Computed values

## Au2ZnGeTe4 in I-4, #82
r2SCAN results
E_f: -0.16 eV atom⁻¹

## TaMoRu2Si2 in Pmm2, #25, 1 + 1 superlattice
PBEsol results
E_f: -0.48 eV atom⁻¹

## NiAs-type IrSn
HSE06 results
near-Fermi-level density of states (DOS, window half-width ≈ 0.4 eV): 0.307 states/eV per atom

## CrRu2Ga2 in I4/mmm, #139
mBEEF results
net spin moment: 0.43 Bohr magnetons per atom

## Ca2AuO3 in C2/m, #12
PBEsol results
calculated Eg: 0.00 eV

## AgInSeTe in R3m
HSE06 results
calculated Eg: 0.00 eV

## Au2InSn in P-3m1, 2 + 2 superlattice
r2SCAN results
remark: doubtful: differences from other cells or methods may come from unequal k-meshes, smearings or other settings
K0: 87 GPa

## Ca2LiCdGa6 in P-4m2, 1 + 1 superlattice
r2SCAN results
near-Fermi-level density of states (DOS, window half-width ≈ 0.4 eV): 0.283 states/eV per atom